DFT results

When the (100) surface of scandium monoxide (Fm-3m, No. 225) is calculated with r2SCAN+rVV10, the work function is 2.53 eV. We ran r²SCAN on the (10-10) surface of MnTiAs2 (P-3m1, No. 164) and found that its work function is 4.98 eV.